Computed values

At the r²SCAN+rVV10 level, Ta₂FeIrGeSb [No. 31] shows a formation energy from the elements of -0.42 eV per atom. At the r2SCAN meta-GGA level, TiNb₁₀VB₂₄ [No. 187] shows a formation energy from the elements of -0.78 eV per atom. According to r2SCAN meta-GGA, ordered Ni₃Ge₀.₅Si₀.₅ [No. 123] has a formation energy from the elements of -0.34 eV per atom. At the GGA-PBEsol level, BaZr4Re3Bi [P4/nmm] shows a formation energy from the elements of -0.36 eV per atom. At the r2SCAN meta-GGA level, CsLiB₂C₁₄ [No. 38] shows a formation energy from the elements of -0.12 eV per atom. At the r2SCAN meta-GGA level, Li₃₁MnPO₇Cl₁₆ [No. 99] shows a formation energy from the elements of -1.87 eV per atom. At the r2SCAN meta-GGA level, K3Au2In5 [Ibam] shows a formation energy from the elements of -0.30 eV per atom. At the r2SCAN meta-GGA level, Zr2SbN2 [P-3m1] shows a formation energy from the elements of -1.46 eV per atom. At the r²SCAN+rVV10 level, VO₂F [No. 14] shows a formation energy from the elements of -2.66 eV per atom. According to r²SCAN+rVV10, K47Mg8Hg2I63 [C2] has a formation energy from the elements of -1.52 eV per atom. At the r2SCAN meta-GGA level, MgNi₂ [No. 194] shows a formation energy from the elements of -0.16 eV per atom. As measured, MgNi2 (MgNi2 type (C36), P63/mmc) has a formation enthalpy of -55.3 kJ/mol (298 K). According to r2SCAN meta-GGA, HfNi₃Cu₂ [No. 160] has a formation energy from the elements of -0.30 eV per atom. At the r²SCANh level, CdZnAsI [Pna21] shows a formation energy from the elements of -0.44 eV per atom. At the GGA-PBEsol level, HfGaGe [Cmcm] shows a formation energy from the elements of -0.49 eV per atom. At the r²SCAN+rVV10 level, MgZrS₃ [No. 148] shows a formation energy from the elements of -1.72 eV per atom. According to r²SCAN+rVV10, Ba₃Ti₂O₆Br [No. 129] has a formation energy from the elements of -3.23 eV per atom. At the r2SCAN meta-GGA level, KLi₃Mg₄V₄Si₁₆O₄₈ [No. 2] shows a formation energy from the elements of -2.89 eV per atom. According to r²SCAN+rVV10, BaPb₆Bi [No. 225] has a formation energy from the elements of -0.16 eV per atom. According to r2SCAN meta-GGA, KInO₂ [No. 166] has a formation energy from the elements of -1.82 eV per atom. According to r2SCAN meta-GGA, hexagonal ZnS has a formation energy from the elements of -0.98 eV per atom. In experiments on ZnS (sphalerite, F-43m), the formation enthalpy is -205.98 kJ/mol (298.15 K). At the HSE06+D3 level, (NO2)8(IF6)(PF6)7 [Pm] (no spin) shows a formation energy from the elements of -1.79 eV per atom. According to r²SCAN+rVV10, ScSbO₄ [No. 14] has a formation energy from the elements of -2.62 eV per atom. At the r2SCAN meta-GGA level, ScHf₄C₅ [No. 87] shows a formation energy from the elements of -0.96 eV per atom. According to r2SCAN meta-GGA, Ca3Sc8ThO16 [Pmn21] has a formation energy from the elements of -3.63 eV per atom. At the r2SCAN meta-GGA level, BaAu [No. 63] shows a formation energy from the elements of -0.79 eV per atom. According to r2SCAN meta-GGA, TiWO₄ [No. 14] has a formation energy from the elements of -2.69 eV per atom. At the r²SCAN+rVV10 level, CuAlF₆ [No. 148] shows a formation energy from the elements of -2.77 eV per atom. According to r2SCAN meta-GGA, ZrCoNiGaAl4 [I4mm] has a formation energy from the elements of -0.58 eV per atom. According to r²SCAN+rVV10, CO₂ [No. 166] has a formation energy from the elements of -1.37 eV per atom. According to r2SCAN meta-GGA, VFeCuB6 [P63/mmc] has a formation energy from the elements of -0.10 eV per atom. At the r2SCAN meta-GGA level, Ti₃ZnGa₆Al₂ [No. 123] shows a formation energy from the elements of -0.38 eV per atom. At the r²SCAN+rVV10 level, V2Mo2O11 [P1] (no spin) shows a formation energy from the elements of -2.21 eV per atom.